Computed values

1. As7 Bi23 Mo1 Sb1 Te24(001) surface (space group Cm): r2SCAN+rVV10 surface energy σ 0.29 J m-2
2. C4 N1 Ti5 (space group Cmcm): DFT (r2SCAN) bulk modulus B 272 GPa
3. Al2 Be1 C2 (space group Ibca): HSEsol volume 9.9 Å³ per atom
4. Al2 Ba2 Pd1 S12 Si3 (space group I4/mcm), phosphorus atom occupying a sulfur lattice site: r2SCAN, against HSE06's band edges acceptor ionisation energy (E$_{A}$ − E$_{V}$) 1.66 eV, deepest defect level measured from the nearest band edge 1.33 eV